Calculated properties

Formula	Symmetry	System	Functional	Remark	Hf-177 isotropic HFCC [MHz]	Dipolar ¹⁷⁷Hf hyperfine coupling constant T (A∥ = a_iso + 2T) [MHz]
monoclinic hafnium oxide	-	lanthanum-lanthanum pair (La_Hf–La_Hf), charge -1, spin 1/2, about C1 symmetry, nucleus: Hf with 7 O at 2.06 to 2.20 Å, 2.16 Å from the atom with the most spin	hybrid DFT (HSE06)	this charge is never the stable one; the isotropic part lacks core polarization	-19.0	-0.73
HZO	Pc	carbon-silicon pair (C_O–Si_Hf), polar orthorhombic phase, Hf and Zr in alternate (001) planes, charge -1, spin 1/2, on the O site with 2 Hf and 2 Zr at a mean 2.19 Å, about C1 symmetry, nucleus: Hf with 6 O at 2.04 to 2.36 Å and 1 C at 2.35 Å, 2.35 Å from the atom with the most spin	r²SCAN on HSE06 geometries	this charge is never the stable one; the isotropic part lacks core polarization	63.3	9.26